Formula, Symmetry, System, Theory, Result
cubic Cu3AsSe4, P-43m, "P_As, 1 in every 8 substituted", r2SCAN, DOS near EF (about ±0.4 eV) 0.401 states/eV per atom
A15 chromium, -, "Na_Cr (12-fold site), 1 in every 32 substituted", N12, DOS near EF (about ±0.4 eV) 1.019 states/eV per atom
hexagonal Y2RuFe3, P6_3/mmc, -, HSE06, DOS near EF (about ±0.4 eV) 0.502 states/eV per atom; near-EF spin polarization -38.25 %; maximum local spin moment 2.965 Bohr magnetons
Pt5GaP, P4/mmm, "neutral Ga vacancy, 28-atom cell", PBEsol, DOS near EF (about ±0.4 eV) 0.423 states/eV per atom